Calculated properties

r2SCAN-D4//ωB97X-D3(BJ) gives the gas-phase dissociation GeH3(SiMe3) → GeH2(SiMe3) + H (remark: not checked against measurements) a bond dissociation energy at 0 K of 3.33 eV.
HSE06 + Boltzmann transport with a constant mean free path predicts that Lu3BC3 [Cmcm, No. 63] (r2SCAN-relaxed structure, a < b < c) (remark: not checked against measurements) has a transverse orbital magnetoresistance Δρ/ρ (averaged over three axes, with field times mean free path at 100 T nm) of 1.6 %, a transverse orbital magnetoresistance Δρ/ρ (averaged over three axes, with field times mean free path at 1000 T nm) of 55 %, a longitudinal orbital magnetoresistance Δρ/ρ (averaged over three axes, with field times mean free path at 100 T nm) of 0.14 % and a longitudinal orbital magnetoresistance Δρ/ρ (averaged over three axes, with field times mean free path at 1000 T nm) of 1.8 %.
PBE0-D3(BJ)//ωB97X-D3(BJ) predicts that gaseous HfH⁺ (singlet, cation of: hafnium monohydride) has an electronic energy of the triplet relative to the singlet of 0.07 eV.
r2SCAN-D4//PBE0-D3(BJ) predicts that the gas-phase reaction [RuCp(CO)2]2 → 2 RuCp(CO)2 (remark: not checked against measurements) has a dissociation enthalpy at 298 K of 224.5 kJ/mol.
r2SCAN + T-matrix and Boltzmann transport gives the point defect C_O in bixbyite In2O3 [Ia-3, No. 206] (q = +4, C relaxed off-site to a vacancy–interstitial-like geometry, no electron–phonon scattering, defect density 1e20 cm⁻³) (remark: this method missed its lab check on dopants that give free carriers; the change in the bonds probably reaches beyond the atoms calculated; rough, as an atom is too loosely held to be harmonic) a lattice thermal conductivity at 300 K (with only the defect's mass change) of 13.4 W/(m K).
rev-vdW-DF2 gives an adlayer of NiCp on Ni-terminated δ-Ni2Si(100) (axes b < a < c) (1.57 nm² cell) a work function (0.6 per nm²) of 4.58 eV, a mean Bader charge per adsorbate (0.6 per nm²) of -0.29 e, a work function (1.3 per nm²) of 4.32 eV, a mean Bader charge per adsorbate (1.3 per nm²) of -0.33 e, a work function (2.5 per nm²) of 4.00 eV and a mean Bader charge per adsorbate (2.5 per nm²) of -0.25 e.
r2SCAN+rVV10 gives Sn(NMe2)4 adsorbed on fluorinated monoclinic ZrO2(-111), with 18.0 F per nm² (0.75 intact molecules per nm²) (remark: the surface is metastable, as it has a lower form; a bond of the surface opens) a shortest bond from adsorbate N to surface Zr of 2.33 Å, a largest change in Sn-N bond length on adsorption of 0.095 Å, a largest change in C-N bond length on adsorption of 0.036 Å and a largest change in C-H bond length on adsorption of -0.012 Å.
r2SCAN+rVV10 gives a Br atom (bonded to Ti, and to Cu of the surface; one of 2 alike) of intact adsorbed TiBr4 on bare Cu(111) (coverage 1.14 per nm²) a bond length Br-Ti of 2.50 Å, a bond length Br-Cu (to the surface) of 2.53 Å and a height above the adsorbate-free surface's top heavy atom of 2.7 Å.
HSE06 on r2SCAN+rVV10 geometries predicts that a free-standing (111) slab of cubic (Fm-3m) HfO2 with 3 cation layers (adsorbate-free, no symmetry breaking allowed) (remark: not checked against measurements; keeps its phase only while its symmetry is held) has a surface energy (mean of both faces) of 1.0 J/m2, an energy relative to the bulk monoclinic (P21/c) phase of 688.9 meV per cation and a magnitude of the difference between its faces' vacuum levels of 0.00 eV.
r2SCAN on r2SCAN+rVV10 geometries predicts that an N atom (in C11H24HfN3; bonded to H, 2 C and Hf) of reacted HfCp(NMe2)3 (turned into C11H24HfN3 (with H from the slab, on O)) on hydroxylated anatase TiO2(001), with 4.7 terminal OH per nm² (coverage 0.78 per nm²) (remark: the real surface's full reconstruction is left out; other products may be lower) has a Bader charge of N (ground state) of -1.20 e, a Bader charge of N (with the core hole, counting its charge) of -1.21 e and an adsorbate's gain of Bader electrons with the core hole (which overstates the charge transfer) of 0.08.
HSE06 gives the (V_C–V_C) defect complex in 4H-SiC [P63mc, No. 186] (4H polytype, charge +1, spin 1/2, on the hexagonal site of C and the quasi-cubic site of C, about Cs symmetry, nucleus: Si with 3 C at 1.87 to 1.91 Å and 1 Si at 2.62 Å, with the most spin, mean of 2 alike) (remark: the isotropic part lacks core polarization) a principal ²⁹Si hyperfine value (smallest in size) of -191 MHz, a principal ²⁹Si hyperfine value (middle in size) of -193 MHz and a principal ²⁹Si hyperfine value (largest in size) of -284 MHz.
HSE06 predicts that the (H_i–H_i) defect complex in MgO (charge -1, spin 1/2, about D2h symmetry, nucleus: Mg with 1 H at 2.04 Å and 6 O at 2.04 to 2.19 Å, 2.04 Å from the atom with the most spin, mean of 4 alike) (remark: this charge is never the stable one; the isotropic part lacks core polarization) has an isotropic ²⁵Mg hyperfine coupling a of -1.94 MHz and an axial ²⁵Mg hyperfine coupling b (A∥ = a + 2b) of -0.84 MHz.
r2SCAN+rVV10 gives polar orthorhombic (Pca21) ZrO2 with La on 6.25% of the cation sites and compensating vacancies on 1.56% of the O sites, with the dopants filling adjacent cation planes in turn, normal to the polar phase's b axis (stress-free, Zr30La2O63 cell, uniform polarization reversal with the polar and spacer layers swapping roles) (remark: not checked against measurements) a switching barrier of 43.0 meV per formula unit, an energy of the reversed state relative to the start, with the dopants left in place of 16.7 meV per formula unit and a spontaneous polarization (half the charge switched along c) of 46.2 μC/cm².
B2GP-PLYP-D3(BJ)//ωB97X-D3(BJ) gives gaseous RhF2⁺ (triplet, cation of: rhodium difluoride) (remark: the singlet is spin-contaminated, so the true gap is probably about twice this) an electronic energy of the singlet relative to the triplet of 0.42 eV.
PBEsol (partly with r2SCAN force constants) + T-matrix and Boltzmann transport predicts that the point defect La_B in zinc-blende BP (neutral charge state, relaxed off-site La configuration) (remark: the same calculation in r2SCAN missed its lab check; from a small supercell, whose images affect the defect strongly; the force constants are rough) has a lattice thermal conductivity at 300 K (1e17 defects/cm³) of 481 W/(m K), a lattice thermal conductivity at 300 K (1e18 defects/cm³) of 433 W/(m K), a lattice thermal conductivity at 300 K (1e19 defects/cm³) of 276 W/(m K) and a lattice thermal conductivity at 300 K (1e20 defects/cm³) of 87.0 W/(m K).
ωB97M-V/SMD//B3LYP-D4 gives the wet-chemical oxidation of SiGe by aqueous H2O2 as modeled at the Si-Si bond of the SiH2(OH)-Si(SiH3)(GeH3)2 cluster (reactants plus 3 explicit H2O, etchant conc. 1 M, multistep oxidative route) (remark: this method missed its lab check) an electronic energy of the product complex relative to the separated reactants of -546.6 kJ/mol.
HSE06 gives the point defect Fe_Ga in GaN (charge -1, spin 2, about Cs symmetry, nucleus: Ga with 4 N at 1.91 to 1.97 Å, 3.18 Å from the atom with the most spin, mean of 2 alike) (remark: the isotropic part lacks core polarization) a principal ⁶⁹Ga hyperfine value (smallest in size) of 2.78 MHz, a principal ⁶⁹Ga hyperfine value (middle in size) of 3.42 MHz and a principal ⁶⁹Ga hyperfine value (largest in size) of 4.96 MHz.
r2SCAN-D4//ωB97X-D3(BJ) predicts that SiH3Cl + SiH4 → Si2H6 + HCl (silylation, gas phase) (remark: not checked against measurements) has a reaction enthalpy at 298 K of 85.5 kJ/mol.
r2SCAN ΔSCF on HSE06 geometries predicts that a Si atom (bonded to 4 C at 1.80 to 1.92 Å; 1.8 Å from the defect's centre; 1.3 Å into the 4H-SiC from the interface at the C face (000-1) of 4H-SiC) at a C dangling bond (backed by three Si) (charge -1; 0.8 Å into the 4H-SiC from the interface at the C face (000-1) of 4H-SiC) in a stack of SiO2 on the polar faces of 4H-SiC (model 4) (remark: atoms' shifts narrowly missed their lab check; one small model of the interface; the frozen core made Si's shifts 12% too large in test molecules) has a core-level Si 2p binding-energy shift (relative to the mean line inside the 4H-SiC without the defect) of -0.76 eV.
B2GP-PLYP-D3(BJ)//ωB97X-D3(BJ) predicts that gaseous Mo(Me-amd) (name: (N,N'-dimethylacetamidinato)molybdenum) (remark: not checked against measurements; spin-contaminated) has a vertical electron affinity of 0.14 eV.
RPBE gives a substitutional vanadium atom in bcc Fe [Im-3m, No. 229] (remark: this method missed its lab check) a change in formation energy at a hydrostatic volume change of -1.5% of 50 meV, a change in formation energy at a hydrostatic volume change of +1.5% of -50 meV, a change in formation energy at -2% biaxial strain in the (110) plane of 89 meV, a change in formation energy at +2% biaxial strain in the (110) plane of -57 meV, a change in formation energy at -1% strain under uniaxial stress along [100] of 11 meV and a change in formation energy at +1% strain under uniaxial stress along [100] of -9 meV.
r2SCAN+rVV10 predicts that a free-standing fluorite (Fm-3m) CeO2(110) slab with 8 cation layers (1 NH3 adsorbed on each surface per 42 Å² cell) (remark: not checked against measurements) has a mean bond length in cation layer 1 (counted from the surface, mean of both faces) of 2.285 Å, a mean bond length in cation layer 2 (counted from the surface, mean of both faces) of 2.352 Å, a mean bond length in cation layer 3 (counted from the surface, mean of both faces) of 2.348 Å and a mean bond length in cation layer 4 (counted from the surface, mean of both faces) of 2.351 Å.
RPBE on rescaled rev-vdW-DF2 geometries gives Cu incorporated at one Si lattice site in the surface plane of CoSi(100) with mixed Co–Si termination (remark: the same calculation in rev-vdW-DF2 missed its lab check on pure metals; the clean slab may be magnetic) a substitution energy (Cu taken from solid Cu, Si returned to solid Si) of 1.56 eV.
r2SCAN+rVV10 predicts that Ti(NMe2)4 adsorbed on AlN(0001), with NH2 on three in four of the top Al atoms and NH3 on the rest (1.00 intact molecules per nm²) (remark: the slab has an unscreened polarization field) has a deformation energy of the surface of 0.01 eV, a deformation energy of the adsorbate of 0.08 eV, an interaction energy of the deformed adsorbate and surface of -0.78 eV and a nonlocal dispersion term of the adsorption energy of -0.57 eV.